1. orthorhombic Sn3Si6C in Imm2, (001) in-plane biaxial strain of +3%, no out-of-plane cell relaxation: HSE12s density of states within about 0.2 eV of the Fermi level 0.094 states/eV per atom, energy relative to the unstrained cell 22.20 meV/atom, mean in-plane stress, positive in tension 5.186 GPa
2. tetragonal Nb2NiSi2 in P4/mbm: r²SCAN-L density of states within about 0.2 eV of the Fermi level 0.607 states/eV per atom
3. tetragonal CaRuNiGa2 in I-4m2: GGA-PBEsol density of states within about 0.2 eV of the Fermi level 0.350 states/eV per atom, shear modulus (Hill average) 38.05 GPa, Young's modulus (Hill average) 100.7 GPa, elastic constant C11 137.7 GPa, elastic constant C12 64.57 GPa, elastic constant C13 77.71 GPa
4. cubic NbRh3 in Pm-3m, (110) plane strained biaxially by +3%: WC density of states within about 0.2 eV of the Fermi level 0.630 states/eV per atom, mean Fermi velocity 4.805 10⁵ m/s, energy relative to the unstrained cell 42.68 meV/atom, mean in-plane stress, positive in tension 15.13 GPa
5. tetragonal Sc2RuCu2 in I4/mmm: r²SCAN density of states within about 0.2 eV of the Fermi level 0.411 states/eV per atom
6. monoclinic TaMo5 in P2/m, +1% [100] uniaxial strain: r²SCAN density of states within about 0.2 eV of the Fermi level 0.478 states/eV per atom, energy relative to the unstrained cell 1.365 meV/atom, uniaxial stress, positive in tension 2.694 GPa
7. rhombohedral Mg2Cu3As in R-3m: GGA-PBEsol density of states within about 0.2 eV of the Fermi level 0.264 states/eV per atom
8. orthorhombic YRhC2 in Amm2, +1% [010] uniaxial strain: LDA+SOC density of states within about 0.2 eV of the Fermi level 0.207 states/eV per atom
9. trigonal Pd2Tl3 in P-3m1, (10-10) plane strained biaxially by -0.8%: TM density of states within about 0.2 eV of the Fermi level 0.292 states/eV per atom, energy relative to the unstrained cell 1.163 meV/atom, mean in-plane stress, positive in tension -1.032 GPa
10. orthorhombic MgZrCo in Cmcm: optB88-vdW density of states within about 0.2 eV of the Fermi level 0.692 states/eV per atom
11. V4InC2As in P-6m2: WC density of states within about 0.2 eV of the Fermi level 0.650 states/eV per atom
12. cubic MgHfIr2 in Fm-3m: LAK density of states within about 0.2 eV of the Fermi level 0.047 states/eV per atom